Computed values

MgCdZn2O4 (Pm), -1.6% biaxial strain in the (001) plane; HSE06@PBE; calculated band gap 2.26 eV
Ir₂RuSc₃P₃ (Amm2, #38); DFT (r2SCAN); calculated band gap 0.00 eV
Zr₂PbBaO₆ (Pmm2, #25), +0.8% axial strain in the [001] direction; DFT-PBE; volume 15.3 Å³/atom
Al₂Rh (Fm3̄m, #225); PET-OMat-S (machine-learned potential) (remark: without LO-TO splitting); top optical phonon 294 cm-1
Sc₃GaO₆ (R3, #146), (0001) biaxial strain, ε = +1%; DFT (r2SCAN); lattice constant a 5.315 Å; lattice constant c 13.94 Å; density 4.391 g/cm³; mean distance to the nearest neighbour 2.027 Å; shortest distance from Ga to its first shell of neighbours 1.971 Å; longest distance from Ga to its first shell of neighbours 2.106 Å
TiZrHfSe₆ (P3m1, #156); rev-vdW-DF2; lattice constant a 3.681 Å; lattice constant c 18.23 Å; density 6.144 g/cm³; mean distance to the nearest neighbour 2.645 Å
NiV₂S₅, 2D form, in the unit cell of Ta₂NiS₅; DFT-PBEsol; ionization energy 5.82 eV
niobium phosphide (NbP) (F4̄3m, #216); DFT (r2SCAN); density of states within about 0.2 eV of the Fermi level 1.042 states/eV per atom